Simulation summary

[HSE06] Hf₃Sc₂YN₆(0 1 0) (C2/m), 4.8 Å thick film: N(E) within ~0.2 eV of E_F = 0.386 states/eV per atom
[r2SCAN+SOC] CuPt₃Y₂(101̄0) (P6₃/mmc), 9.4 Å thick film: N(E) within ~0.2 eV of E_F = 0.532 states/eV per atom
[LDA] CoNiSn4 (R-3m), (11-20) surface, 4.3 Å film: N(E) within ~0.2 eV of E_F = 0.803 states/eV per atom
[HSEsol] Mo₆WNb₂(1 0 0) (C2/m), 12.1 Å thick film: N(E) within ~0.2 eV of E_F = 0.488 states/eV per atom
[r2SCAN] Zn₅Pd₂(1 0 0) (P4/mbm), 8.7 Å thick film: N(E) within ~0.2 eV of E_F = 0.385 states/eV per atom
[r2SCAN] GaZn₃Ca(1 0 0) (I4mm), 4.2 Å thick film: N(E) within ~0.2 eV of E_F = 0.583 states/eV per atom
[r2SCAN] BaPdSiGe2 (I4mm), (100) surface, 4.5 Å film: N(E) within ~0.2 eV of E_F = 0.569 states/eV per atom
[r2SCAN+SOC] HgSn₂S₃ (I4/mmm): N(E) within ~0.2 eV of E_F = 0.275 states/eV per atom